DFT results

HSE06 with independent particles, at long wavelengths gives CuMgInTe3 [Cm] (wavelength: 589) a static refractive index (HSE06, independent-particle approximation) of 2.68 and a zero-frequency IPA birefringence from the HSE06 band structure of 0.062. HSE06 with independent particles, at long wavelengths gives Ag2HgSnSe2S2 [C2] (wavelength: 248) a static refractive index (HSE06, independent-particle approximation) of 2.64 and a zero-frequency IPA birefringence from the HSE06 band structure of 0.025. HSE06 with independent particles, at long wavelengths predicts that La3AlO6 [Ia-3] (wavelength: 193) has a static refractive index (HSE06, independent-particle approximation) of 1.93 and a zero-frequency IPA birefringence from the HSE06 band structure of 0.000.